LAK on r2SCAN geometries gives an O vacancy (charge +1; the missing O was bonded to 2 In and 1 Ga; nearest metals Ga at 1.3 Å, In at 2.3 Å, In at 3.0 Å, Zn at 3.1 Å and Zn at 3.6 Å) in a-InGaZnO₄ (cooling rate 270 K/ps) (remark: not checked against measurements; a learned potential made the glass; it may ionize in a larger cell; this form is never the stable one in HSE06) a standard deviation σ of the entire In, Ga and H hyperfine pattern in ESR of 131.1 mT, a standard deviation of the full EPR spectrum due to In, Ga and H hyperfine splittings excluding the largest-contributing nucleus of 40.5 mT and an effective fraction of the ~170-atom cell over which the spin is delocalised (participation ratio) of 0.032.